With PET-MAD-S 1.6 (machine-learned potential), we obtain for the (1 0 0) surface of AgAl (space group P2/m, monoclinic) (thickness t = 8.6 Å) an E_surf of 1.1 J/m².
With DFT-r2SCAN, we obtain for the (1 0 0) surface of Cd5SSe4 (space group Imm2, orthorhombic) (thickness t = 8.7 Å) an ionisation energy of 6.0 eV.
Calculations on the neutral point defect v_B (site 1 of 2) in FeNiB2 (space group Amm2, orthorhombic) (24-atom supercell) with DFT-r2SCAN yield a DOS near E_F (about ±0.4 eV) of 0.405 states/eV per atom, a near-E_F spin polarization of -7.68 %, a total spin moment m_s of the cell of 6.575 μB and a highest spin moment of any atom of 1.282 μB.
With MS2, we obtain for a 2D sheet of TiSSe (space group P3m1, trigonal) (2 layers thick) a DOS near E_F (about ±0.2 eV) of 0.186 states/eV per atom.
With EAM (force field), we obtain for Fe2Ni3 (space group C2/m, monoclinic) a softest optical mode frequency at q = 0 (negative if unstable) of 192.6 cm⁻¹.
With DFT-PBE, we obtain for the neutral point defect Cu_i in SnSi5Ge5C (space group Pm, monoclinic) (24-atom supercell) a DOS near E_F (about ±0.4 eV) of 0.142 states/eV per atom.
With DFT-PBEsol, we obtain for TaV2Nb3C6 (space group C2/m) a volume per atom of 10 Å^3/atom.
With PBE+D3, we obtain for the point defect I_Te (site 5 of 6) in a sheet of BiSb3Te6 (1 of 12 replaced) (remark: doubtful) a vacuum work function of 4.0 eV.
Calculations on a 2D sheet of HfTe5 (space group Cmcm, orthorhombic) (1 ML) with RPBE yield a vacuum work function of 4.2 eV.
Calculations on a sheet of SnSSe with rev-vdW-DF2 (remark: doubtful) yield an electron affinity χ of 5.4 eV.
With MACE-MPA-0+D3(BJ) (machine-learned potential), we obtain for Ga2TeSe (space group P3m1) a volume per atom of 27 Å^3/atom.
Calculations on the point defect Br_S (site 7 of 7) in Mo2Ta2S7Se (space group P3m1, trigonal) (1 of 21 replaced) with DFT (LDA) (remark: doubtful) yield a DOS near E_F (about ±0.4 eV) of 0.306 states/eV per atom.
With DFT-PBE, we obtain for the (0001) surface of 4H-Au (space group P6_3/mmc, hexagonal) (thickness t = 7.2 Å) an E_surf of 0.9 J/m². Measurements on Au (Fm-3m) find a mean surface energy of 1.37 J/m².
Calculations on the (1 1 0) surface of BaSrCa8 (space group P4/m, tetragonal) (thickness t = 6.2 Å) with DFT-PBEsol yield an average nearest-neighbor distance ⟨d_NN⟩ of 3.755 Å, a geometric slab thickness excluding atomic radii of 4.964 Å and a shortest interatomic distance d_min of 3.703 Å.
Calculations on a sheet of 1T-HfS2 (space group P-3m1) (5 layers) with PET-OMAD-S+D3(BJ) (machine-learned potential) yield a cleavage energy E_cl of 0.7 J/m².
Calculations on the neutral point defect v_W (site 1 of 3) in NbW3S2Se6 (space group P3m1, trigonal) (36 atoms per supercell, pure elements as reference) with rev-vdW-DF2 yield an energy of formation of 4.8 eV.
With rev-vdW-DF2, we obtain for GeTe3S (space group Cm, monoclinic) an E_form of 0.0 eV per atom.
Calculations on Co2TiSnO6 (space group R3, rhombohedral) with DFT-r2SCAN yield a net magnetic moment μ of 0.6 Bohr magnetons per atom.
With DFT-PBE, we obtain for the point defect B_N in ε-TaN (space group P-62m, hexagonal) (1 of 18 replaced) a DOS near E_F (about ±0.4 eV) of 0.114 states/eV per atom.
With vdW-DF2, we obtain for Ca3ZnO4 (space group P-43m, cubic) a m_e* of 0.36 m0.
Calculations on the point defect In_Sn in a sheet of SnO (25% In doping) with DFT-r2SCAN (remark: doubtful) yield a vacuum work function of 4.8 eV.
With DFT-PBEsol, we obtain for the neutral point defect Ag_Ca in Ca3Ag3As2P (space group P31m, trigonal) (27-atom supercell) a calculated energy separation between the highest filled and lowest empty states of 0.000 eV.
With r²SCAN+SOC, we obtain for Ta2NbCN2 (space group P1, triclinic) a DOS near E_F (about ±0.4 eV) of 0.218 states/eV per atom.
With PBE+D3, we obtain for the (11-20) surface of In3PSb2 (space group P3m1, trigonal) (thickness t = 9.1 Å) an electron affinity χ of 3.9 eV.